Simulation summary

Ti substituting for Si at the (101) twin boundary in C54 TiSi2, substituting for Si 2.1 Å from the boundary plane, one antisite atom per 0.80 nm², with a the shortest axis and c the longest
functional: r²SCAN
remark: not checked against measurements
segregation energy from a substitutional site in bulk TiSi2 (negative if bound): -0.12 eV